DFT results

DFT (r2SCAN) predicts that the (011) surface plane of ordered TlAgHg₀.₅Zn₁.₅As₂Se₆ (space group P1) (remark: may be polar) has a surface formation energy of 0.3 J/m^2.

r²SCAN+rVV10 gives the (01-12) surface of RePt2 (space group P-3m1) a surface formation energy of 2.5 J/m^2.

DFT (r2SCAN) predicts that the (01-12) surface plane of lithium metaborate (space group R-3c) has a surface formation energy of 0.1 J/m^2.

r²SCAN+rVV10 predicts that the (102) surface plane of CaZnNI (space group Pbca) has a surface formation energy of 0.6 J/m^2.

r²SCAN+rVV10 gives the (110) surface plane of NbTe₃Br (space group C2/c) a surface formation energy of 0.2 J/m^2.

r²SCAN+rVV10 predicts that the (101) surface of BeSiP2 (space group I-42d) has a surface formation energy of 1.4 J/m^2.

DFT (r2SCAN) predicts that the (-111) surface plane of ordered PbSn₀.₅Ge₀.₅Te₂ (space group P1) has a surface formation energy of 0.2 J/m^2.

r²SCAN+rVV10 gives the (001) surface plane of ordered Cd₀.₃₇₅Zn₀.₆₂₅Br₂ (space group P2₁/m) a surface formation energy of 0.1 J/m^2.